crystal	space group	system	theory	lowest zone-center optical phonon frequency (negative if imaginary) [cm^-1]
Y3Ni3Mg2N2	R-3m	-	PET-OMat-S (machine-learned potential)	-46.87
titanium niobium aluminum carbide TiNb2AlC2	P6_3/mmc, no. 194	-	MACE-MPA-0 (machine-learned potential)	68.56
quaternary Heusler CrFeCoGe	F-43m, no. 216	-	r²SCAN+rVV10	234.2
intermetallic Pt2Cu3Ag2	R3m, no. 160	-	EAM (force field)	33.72
LiAgBi2Se4	P2/m	-	PET-OMat-S (machine-learned potential)	36.89
AuCuZn2	Pmmn	-2.4% biaxial strain in the (001) plane	r²SCAN	60.58
Ba2SOCl2	C2	-	rev-vdW-DF2	-80.79
Tl2HCl	P4/mmm, no. 123	-	PET-OMAD-S (machine-learned potential)	-462.9